* Sr2MnO2Cl2 (I4/mmm): HSE06 hybrid DFT largest spin moment on one atom 4.297 μB
* SrCuPF (No. 129): r2SCAN meta-GGA density 4.878 g/cm³, mean distance to the nearest neighbour 2.402 Å, lattice constant a 4.002 Å, lattice constant c 8.551 Å, mean distance from the P site to its 4 nearest neighbours 2.339 Å
* Fe4Pd5 (No. 139): EAM (force field) (remark: without LO-TO splitting) highest zone-center phonon frequency 245 cm-1
* Eu3InO (Pm-3m): PBEsol+SOC net magnetic moment 4.2 μB/atom